Calculated properties

Crystal & Space group & Method & Cell volume per atom [Å³ per atom] \\
\hline
Cs$_{3}$GaBr$_{4}$ & Pmn2$_{1}$ & r2SCAN+rVV10 & 43 \\
Ca$_{3}$Ga$_{4}$Al$_{7}$ & C2/m & DFT-r2SCAN & 19 \\
BeAl$_{2}$Po$_{4}$ & I$\bar{4}$ & r2SCAN+rVV10 & 31 \\
ScRuAl & I4mm & DFT-r2SCAN & 16 \\
NiPd$_{6}$Ag & P4/mmm & DFT-r2SCAN & 15 \\
Cs$_{3}$NiCl$_{5}$ & C2/m & r2SCAN+U+rVV10 & 33 \\
Zr$_{3}$Zn$_{2}$Al & Cmmm & DFT-r2SCAN & 19 \\
YScPd14 & P4/mmm & DFT-r2SCAN & 16 \\